First-principles data

Task: estimate the PBEsol ΔSCF on r2SCAN+rVV10 geometries result for a C atom (in C4H8O; bonded to 3 H and C) of reacted butanal (turned into C5H11O (with CH3 from the slab, on Si)) on amorphous SiO2 surface at a coverage of 4.1 Si-CH3 groups per nm² (coverage 0.69 per nm²) (remark: its lab check passed, but had no case like this; one small patch, and a learned potential made the glass; other products may be lower).
Answer: core-level C 1s binding energy (from the vacuum level of the adsorbate-free surface, calibrated to one measured line) 289.73 eV

Q: What does HSE06 give for a lithium dopant on an aluminum site neighboring a hydrogen interstitial (Li_Al–H_i) in wurtzite aluminium nitride (P63mc) (in its lowest form at each charge) (remark: not checked against measurements)?
A: The relaxation volume (charge 0) is 5.9 Å³, the slope of the formation energy with tensile biaxial strain in the (001) plane (charge 0) is -102 meV/%, the slope of the formation energy with tensile strain under uniaxial stress along [100] (charge 0, minimum over orientations) is -57 meV/% and the slope of the formation energy with tensile strain under uniaxial stress along [100] (charge 0, maximum over orientations) is -26 meV/%.

Q: What does r2SCAN ΔSCF give for a nitrogen interstitial (N_i) in zinc-blende gallium monoarsenide (F-43m) (charge +1, atom: N with 1 Ga at 1.87 Å and 2 As at 1.90 Å, part of the defect) (remark: such values missed their lab check; one k-point can split like atoms by about 0.3 eV)?
A: The core-level N 1s binding-energy shift (relative to N on As's site at charge 0) is -0.15 eV, the initial-state part of the N 1s shift (relative to N on As's site at charge 0) is -0.49 eV and the final-state (screening) part of the N 1s shift (relative to N on As's site at charge 0) is 0.34 eV.

Task: estimate the RPBE-D3//r2SCAN+rVV10 result for SiH3(NiPr2) precursor or reactant on an unpassivated monoclinic HfO2(-111) surface (coverage 0.76 per nm², intact) (remark: not checked against measurements; at best metastable, as a reacted form is lower in r2SCAN+rVV10).
Answer: adsorption energy (negative if bound) -0.89 eV

Q: What does r²SCAN give for an O atom (bonded to 1 In and 2 Ga; 2.55 Å from the defect) at an O vacancy holding one H (charge -1; as H on metal; the missing O was bonded to 3 In and 1 Ga; nearest metals In at 1.6 Å, In at 1.8 Å, In at 2.2 Å, Zn at 3.5 Å and Ga at 3.6 Å) in amorphous InGaZnO4 (a-InGaZnO4) (remark: not checked against measurements; a learned potential made the glass; metals trap two of the electrons, and in HSE06 such forms are almost never as stable as charge +1; without the cell's charged background, about 0.2 eV higher per unit of positive charge; with the core hole its sign may differ)?
A: The initial-state O 1s binding-energy shift (relative to its element's mean in the defect-free film) is -0.16 eV and the initial-state O 1s binding-energy shift (relative to the same atom without the defect) is 0.15 eV.

Q: What does B3LYP-D4/C-PCM give for the first transition state in the aqueous oxidation of the Ge-Si bond of Ge(SiH3)(OH)2-SiH3 (a cluster model of SiGe) by H2O2 with HF (3 further explicit waters, etchant at 1 mol/L, its parts already together, multistep oxidation; at this point: Ge-F forms and 2 H transfers)?
A: The Ge-Si distance (bond to the leaving group) is 2.394 Å, the magnitude of the imaginary frequency is 682 cm-1, the Ge-F distance (forming bond) is 2.376 Å and the angle between the forming bond and the bond to the leaving group is 78 degrees.

Q: What does transition-state theory on ωB97M-V//r2SCAN+rVV10 give for tetraisopropoxohafnium adsorbed on β-Si3N4(0001) with 6.0 OH and 6.0 NH per nm² (1.50 nm² cell) (remark: not checked against measurements; the slab has a lower form)?
A: The Arrhenius activation energy of molecular desorption (250 °C) is 1.73 eV, the log10 of the rate constant of molecular desorption in s⁻¹ (150 °C) is 1.0, the log10 of the rate constant of molecular desorption in s⁻¹ (250 °C) is 5.0, the log10 of the rate constant of molecular desorption in s⁻¹ (350 °C) is 7.6 and the log10 of the rate constant of molecular desorption in s⁻¹ (450 °C) is 9.6.

Task: estimate the r2SCAN-D4//ωB97X-D3(BJ) result for the gas-phase oxidative addition of CH4 to RhCl(CO)2 to form RhH(CH3)Cl(CO)2 (remark: the same calculation in ωB97M-V missed its lab check on activation energies).
Answer: activation enthalpy at 298 K (from separated reactants, singlet path) 53.5 kJ/mol

Q: What does HSE06 ΔSCF on r2SCAN geometries give for an In atom (with a share of the trapped electrons; neighbours O at 2.13, 2.18 and 2.34 Å; nearest metal Zn at 2.61 Å; 2.87 Å from the defect) at interstitial H (charge -1; as a hydroxyl; nearest metals In at 2.7 Å, In at 2.8 Å, In at 2.9 Å, Ga at 2.9 Å and Zn at 3.1 Å) in amorphous indium gallium zinc oxide with an atomic ratio of In:Ga:Zn = 3:1:1 (remark: not checked against measurements; a learned potential made the glass; it may ionize in a larger cell; metals trap two of the electrons, and in HSE06 such forms are almost never as stable as charge +1; includes a lasting rearrangement of the glass; without the cell's charged background, about 0.2 eV higher per unit of positive charge)?
A: The core-level In 3d binding-energy shift (relative to its element's mean in the defect-free film) is -0.77 eV.

Task: estimate the r²SCAN result for niobium(III) nitride (Fm-3m) (in shear on (001) along [110], other stresses relaxed) (remark: in r2SCAN the structure is unstable, or nearly so, even before it's strained).
Answer: shear modulus (at small strain) 66 GPa

Q: What does HSE06 give for K on Ge's site in zinc-blende GeSi (F-43m)?
A: The distance from the K atom to its nearest neighbour, Si (charge -1) is 2.77 Å and the displacement of the K atom from the lattice site (charge -1) is 1.38 Å.

Q: What does r2SCAN+rVV10 on rev-vdW-DF2 geometries give for an ordered monolayer of the phosphonic acid C12H24F3O3P (R-PO(OH)2 → RPO3H* + ½ H2, R = 12,12,12-trifluorododecyl) on bare (111)-oriented copper surface (3.04 molecules per nm², 1 per cell) (remark: this kind of calculation missed its lab check; such changes were mostly too negative)?
A: The change in work function on coating is -0.37 eV.